Simulation summary

With transition-state theory on rev-vdW-DF2//r2SCAN+rVV10, we obtain for the reaction Mo(PhEt)2 → C16H19Mo* + H* (by C-H scission; Mo(PhEt)2 = bis(ethylbenzene)molybdenum) at a full inhibitor layer of butylphosphonic acid (bound by BuPO3H2 → PC4H10O3* + ½ H2; 5.9 per nm²) on clean molybdenum (110) surface (1.54 nm² cell, gas at 10 Pa) (remark: not checked against measurements; from a constrained structure, not a true saddle; the inhibitors move aside, over an unknown barrier; with estimated vibrations) a log10(k/s⁻¹) from the adsorbed state at 250 °C of -93.6. Calculations on the reaction AlMe3 → AlMe2* + Me* (AlMe3 = trimethylaluminium) at a full inhibitor layer of aniline (bound by aniline + OH* → C6H6N* + H2O; 4.5 per nm²) on amorphous Al2O3 with 7.2 OH per nm² (1.11 nm² cell, gas at 10 Pa) with transition-state theory on HSE06-D3(BJ)//r2SCAN+rVV10 (remark: not checked against measurements; from a constrained structure, not a true saddle; one patch of a glass that a learned potential made; the slab has a lower form; with estimated vibrations) yield a log10(k/s⁻¹) from the adsorbed state at 250 °C of -5.4. With transition-state theory on rev-vdW-DF2//r2SCAN+rVV10, we obtain for the reaction MoO2Cl2 → MoO2Cl2* (between the inhibitors) at a full inhibitor layer of trimethoxy(propyl)silane (bound by Si(nPr)(OMe)3 → SiC6H15O3* + ½ H2; 1.9 per nm²) on bare Ru(0001) (1.57 nm² cell, gas at 10 Pa) (remark: not checked against measurements; from a constrained structure, not a true saddle; the adsorbed precursor is ionized, so this holds only at about one per cell; the inhibitors move aside, over an unknown barrier; the top may be a constrained point on the way into the layer; with estimated vibrations) a log10(k/s⁻¹) from the adsorbed state at 400 °C of 6.7. With transition-state theory on optB88-vdW//r2SCAN+rVV10, we obtain for the reaction SiH2I2 → SiH2I* + I* at a full inhibitor layer of aniline (bound by aniline → C6H6N* + ½ H2; 5.4 per nm²), less one molecule per cell, on bare Cu(111) (1.48 nm² cell, gas at 10 Pa) (remark: not checked against measurements; from a constrained structure, not a true saddle; the top may be a constrained point on the way into the layer; with estimated vibrations) a log10(k/s⁻¹) from the adsorbed state at 400 °C of 8.9.